{"compound": "BiSbSTe2", "space_group": "R3m", "method": "revPBE+D3", "orientationally averaged effective hole mass (harmonic average) [m_e]": 0.208}
{"compound": "HfSSe", "space_group": "P3m1, trigonal", "system": "tellurium replacing sulfur (TeS) (site 3 of 3), 1 in 12", "method": "r2SCAN+rVV10", "computed max. energy gap near E_F [eV]": 0.524, "computed energy gap between occupied and unoccupied states [eV]": 0.524}
{"compound": "rock-salt lead telluride (001) surface", "system": "9.7 Å film", "measured": "PbTe (Fm-3m): ionisation energy = 5 eV (sum of gap and electron affinity)", "method": "HSE06", "ionisation energy [eV]": 4.8}
{"compound": "ZnCu2 (100) surface", "space_group": "I4/mmm, tetragonal", "system": "3.9 Å film", "method": "PBEsol", "computed band gap [eV]": 0.0}
{"compound": "Ge2Si", "space_group": "I4/mmm", "system": "sheet, 2 layers", "method": "rev-vdW-DF2", "cleaving energy [J m-2]": 0.8}
{"compound": "FeRu2Si (110) surface", "space_group": "Fm-3m, cubic", "system": "6.3 Å film", "method": "r²SCAN", "density of states within about 0.2 eV of the Fermi energy [states/eV per atom]": 0.706, "spin polarization P close to the Fermi level [%]": 6.13, "largest single-site spin moment (m_max) [μB]": 3.274}
{"compound": "GeSnO4 (001) surface", "space_group": "P21/c, monoclinic", "system": "7.7 Å film", "method": "PBE", "average nearest-neighbor distance ⟨d_NN⟩ [Å]": 1.866, "separation of the film's two opposite outermost atomic planes [Å]": 7.118, "minimum nearest-neighbour distance [Å]": 1.766}
{"compound": "Sn2SSe", "space_group": "P21/m, monoclinic", "system": "two-dimensional structure, 1 layer", "method": "HSE06@PBE", "computed smallest valence-to-conduction band gap at the same k-point [eV]": 1.464}